Within r²SCAN, tetragonal SrTiO3 in I4/mcm is found to have a maximum phonon frequency (130-site supercell, no LO-TO splitting) of 837 cm^-1.